DFT results

PBEsol (partly with r2SCAN force constants) + T-matrix run on cassiterite (stannic oxide), Ta at the Sn position, charge state +1 (remark: not checked against measurements; the defect's scattering is probably a little low; a weak resonance can come from the cell's size) finished: resonance frequency for phonon scattering = 2.2 THz
HSE06 (partly with r2SCAN force constants) + T-matrix run on cubic boron arsenide, O at an interstitial site, electrically neutral (remark: not checked against measurements; from a small supercell, whose images affect the defect strongly; rough, as an atom is too loosely held to be harmonic) finished: resonance frequency for phonon scattering = 1.5 THz